Simulation summary

compound, symmetry, system, theory, remark, result
elementary step AlHF* + * → AlF* + H* on Mo(110), -, -, harmonic transition-state theory on rev-vdW-DF2, this method missed its lab check on barriers, log10 of the backward rate constant in site⁻¹ s⁻¹ at 300 °C and unit coverages 10.3
W(001)/o-Hf0.5Zr0.5O2/W(001) capacitor with an excess of 6.0 O/nm², -, O atom (bonded to 1 W at 1.92 Å and 2 Zr at 2.09 Å; 1.7 Å into the orthorhombic Hf0.5Zr0.5O2 from the electrode's outer plane that the polarization points towards) in a stack, r2SCAN ΔSCF, "atoms' shifts narrowly missed their lab check; one small model of the interface; the stack has a lower, rebuilt form; the oxide's binding energies are probably too high", "binding energy of the oxygen 1s core level from the Fermi energy, calibrated using one experimental line 530.36 eV"
amorphous 3:1:2 indium-gallium-zinc oxide, -, "In atom (bonded to 6 O; 2.60 Å from the defect) at interstitial H (charge +1; as a hydroxyl; nearest metals In at 2.6 Å, In at 2.7 Å, In at 2.8 Å, Ga at 2.8 Å and In at 2.9 Å)", LAK on r2SCAN geometries, "such values missed their lab check, which had only other elements; a learned potential made the glass", C_Q (e²qQ/h) of ¹¹⁵In -145 MHz
Ti at the [1-10]-tilt Σ11 (113) symmetric grain boundary in fcc Ir, -, "substituting for Ir, 1.17 solute atoms per nm²", r2SCAN + Landauer transport, this method missed its lab check on pure metals' clean boundaries; the solute hardly binds there; the solute's site lies off the boundary plane; may not be converged, RA_doped − RA_clean 0.084 fΩ m²; RA product 0.368 fΩ m²; mean electron reflectance 42.9 %; area-normalized Landauer conductance 1.164 ×10¹⁵ S/m²
clean TiN(100), -, "reaction Si(nBu)(OH)3 → Si(nBu)(OH)2* + OH* (Si(nBu)(OH)3 = butyltrihydroxysilane), 1.16 nm² cell, gas at 10 Pa", transition-state theory on r2SCAN+rVV10, "this method missed its lab check on sticking probabilities; the product can fall back, so it assumes a further step that takes 1 s; with estimated vibrations", "log10(r_net / s⁻¹) per site at 150 °C, competing reactions neglected -4.1; log10(r_net / s⁻¹) per site at 250 °C, competing reactions neglected -3.0; log10(r_net / s⁻¹) per site at 350 °C, competing reactions neglected -2.8; log10(r_net / s⁻¹) per site at 450 °C, competing reactions neglected -4.5"
Al(C2H5)2Cl* → Al(C2H5)Cl* + C2H5* on Al/Ni-terminated NiAl(110), -, -, harmonic transition-state theory on r2SCAN+rVV10//rev-vdW-DF2, the same calculation in rev-vdW-DF2 missed its lab check on barriers, log₁₀ of the forward rate constant kf (s⁻¹) at 200 °C 9.6; log₁₀ of the forward rate constant kf (s⁻¹) at 300 °C 10.0; log₁₀ of the forward rate constant kf (s⁻¹) at 400 °C 10.3; log10 of the backward rate constant in site⁻¹ s⁻¹ at 300 °C and unit coverages 10.1; common logarithm of the reaction probability per molecule striking the surface from the gas at 300 °C 0.0
clean Cu(111) surface, -, "surface Cu atom (bonded to 9 Cu, and to Ge of the adsorbate; level with the adsorbate-free surface's top heavy atom) beside reacted GeF4 (split into F3Ge (on Cu) and F (on Cu)), coverage 1.14 per nm²", PBEsol ΔSCF on r2SCAN+rVV10 geometries, "its lab check passed, but had no case like this; other products may be lower", binding energy Eb of the copper 2p3/2 level with respect to the Fermi energy after calibration to one experimental line 933.09 eV; Cu 2p3/2 BE shift from the substrate signal 0.28 eV
"SiI3CH2CHCH2* -> SiI2CH2CHCH2* + I* on PtSi(011) with Si termination, in the b < a < c setting", -, -, rev-vdW-DF2, "the barrier may be too low, as DFT didn't follow the whole path", "length of the breaking Si-I bond in the transition state 3.07 Å; absolute value of the transition-state imaginary frequency, frozen slab 15 1/cm; total net Bader charge of the adsorbed species in the TS geometry -1.42 e; zero-point vibrational energy correction to the forward reaction barrier -0.02 eV"
W2N, I41/amd, Ti on W's site, DFT-r2SCAN, not checked against measurements; the host's order may not be its lowest; the ideal crystal is unstable in this method, solution energy of Ti relative to bulk Ti and bulk W -2.70 eV
"hydroxylated monoclinic ZrO2(-111), with 2.3 terminal OH, 2.3 bridging OH and 2.3 H2O per nm²", -, "reaction O-H* + GaMe3 → O-GaMe2* + CH4 (first ligand exchange), 1.33 nm² cell", RPBE//r2SCAN+rVV10, not checked against measurements, E_rxn (separated products vs. separated reactants) -1.32 eV; energy change from separated reactants to products still adsorbed on the surface -1.17 eV; E_des (product) -0.14 eV
V_O defect in the TaN(001)–m-HfO2(001)–TaN(001) sandwich, -, "4.6 Å from the electrode's outer plane at interface 2, in the monoclinic HfO2, at a site bonded to 3 Hf, 7.5×10¹³ per cm²", LAK, one site in one model; unstable Bader basins, change in the electrode's Bader electron count caused by the defect 0.00
amorphous SiO2 surface with an OH density of 4.1 nm⁻², -, "reaction O-H* + Ru(tmm)(CO)3 → O-Ru(CO)3(tmm·H)* (Ru(tmm)(CO)3 = tricarbonyl(trimethylenemethane)ruthenium) at a full inhibitor layer of butyl(dimethylamino)dimethylsilane (bound by SiMe2(nBu)(NMe2) + H* → SiC6H15* + C2H7N; 2.1 per nm²), 1.45 nm² cell", ωB97M-V//r2SCAN+rVV10, "not checked against measurements; from a constrained structure, not a true saddle; one patch of a glass that a learned potential made; the slab has a lower form", "transition-state level, with the zero of energy at the separated reactants 1.17 eV; activation energy from the adsorbed state 1.64 eV; ΔETS, inhibited minus uninhibited surface, each at its best site 1.04 eV"
elementary step Al(CH3)3F* + IrF5* → Al(CH3)2F* + Ir(CH3)F5* on Al/Ir-terminated IrAl(110), -, -, harmonic transition-state theory on rev-vdW-DF2, "this method missed its lab check on barriers; probably too high; only an estimate, as no saddle converged", "200 °C forward rate constant per site at unit coverages, log10(k/s⁻¹) -3.1; 300 °C forward rate constant per site at unit coverages, log10(k/s⁻¹) -0.1; 400 °C forward rate constant per site at unit coverages, log10(k/s⁻¹) 2.1; log10 of the backward rate constant in site⁻¹ s⁻¹ at 300 °C and unit coverages 5.3"
amorphous Ga-Zn oxide (Ga:Zn = 1:2), -, "O atom (bonded to 1 Ga and 3 Zn; 3.07 Å from the defect) at an O vacancy (charge 0; the missing O was bonded to 2 Ga and 2 Zn; nearest metals Ga at 1.6 Å, Ga at 1.7 Å, Zn at 2.6 Å, Zn at 2.8 Å and Zn at 3.3 Å)", HSE06 on r2SCAN geometries, such values missed their lab check; a learned potential made the glass; includes a lasting rearrangement of the glass, ¹⁷O C_Q 2.64 MHz
wz-Al0.67Sc0.33N with a cation-site Ga concentration of 16.7%, -, "(0001) film at -3% biaxial strain, one quasi-random Al24Sc16Ga8N48 cell, single domain", r2SCAN+rVV10, -, clamped-ion contribution to the piezoelectric constant e33 -0.81 C/m2; internal-strain term of e33 2.12 C/m2; elastic constant C33 without internal-strain relaxation 410 GPa
F on O's site in amorphous In-Ga-Zn oxide (In:Ga:Zn = 2:3:1), -, "at an O site originally bonded to Ga at 1.86 Å, Ga at 2.06 Å, In at 2.20 Å, In at 2.23 Å, Fermi level at the conduction band minimum, against ½F2 and ½O2", HISS, a learned potential made the glass; not checked against measurements; one site in one model; includes a lasting rearrangement of the glass, defect formation energy E^f[X^q] for q = -1 0.46 eV